Computed values

Sb incorporated on the Te sublattice (Sb_Te) in Sn3Se2Te (P-3m1, No. 164) (1/4 substitution) was studied in LDA, where its theoretical gap between the highest occupied and lowest unoccupied levels equals 0.000 eV.

Within LDA, CrB-type NbB is found to have a D(E) averaged from about 0.4 eV below to about 0.4 eV above EF of 0.235 states/eV per atom.

The (110) surface plane of Hf2MnCo (P4/mmm, No. 123) (8.8 Å slab) was studied in PBE (remark: doubtful), where its D(E) averaged from about 0.2 eV below to about 0.2 eV above EF equals 1.213 states/eV per atom.

Within PBE+D3, the (110) surface of Na2BrCl (P4/mmm) (14.4 Å film) is found to have an electron affinity χ of 2.05 eV.

In incorporated on the Si sublattice (In_Si) in NbSiAs (P4/nmm, No. 129) (1/8 substitution) was studied in r²SCAN, where its lattice constant a equals 3.538 angstrom, its unit-cell edge length c equals 7.958 angstrom, its average of the 8 shortest interatomic distances from the doping site equals 2.672 angstrom and its atomic volume change ΔΩ/Ω0 equals 2.584 %.

Ga substituting for Si (10-fold site) in Zr2TiNiSi4 (Pm) (12.5% Ga) was studied in PBE, where its D(E) averaged from about 0.4 eV below to about 0.4 eV above EF equals 0.533 states/eV per atom.

The (10-10) surface of wurtzite AlP (P63mc) (13.5 Å film) was studied in r²SCAN (remark: doubtful: it includes the strain energy of another functional's geometry), where its surface energy σ equals 0.92 J/m².

HfN (P-6m2) was studied in MS2, where its D(E) averaged from about 0.4 eV below to about 0.4 eV above EF equals 0.618 states/eV per atom.